Calculated properties

a mean-field microkinetic model on rev-vdW-DF2 (worse than guessing on published processes) gives Ir growth on Ir(111) by thermal ALD, half-cycle A: Ir(CH2CHCH2)3, half-cycle B: H2O (doses: 10 Pa for 2 s then 100 Pa for 10 s, with 5 s purges) (remark: this model missed its lab check; the precursor already loosens a ligand as it lands; the model has no sink for the precursor's carbon, so any that stays limits growth; self-limited growth, with solid C favoured) a net areal density of Ir atoms added per cycle at 200 °C of 0.69 atoms/nm².
a mean-field microkinetic model on r2SCAN+rVV10//rev-vdW-DF2 (worse than guessing on published processes) predicts that thermal ALD of IrSi on Si-terminated IrSi(011) (axes b < a < c) from Ir(C2H4)2Cp, then SiH2Cl2 (doses: 10 Pa for 2 s then 100 Pa for 10 s, with 5 s purges) (remark: this model missed its lab check; growth from the precursor alone may be false; the model has no sink for the precursor's carbon, so any that stays limits growth; some by-products' volatility is assumed; no growth of IrSi; that may be false, as this functional puts deposition too far uphill) has a net areal density of Ir atoms added per cycle at 100 °C of 0.00 atoms/nm² and a net areal density of Si atoms added per cycle at 100 °C of 0.00 atoms/nm².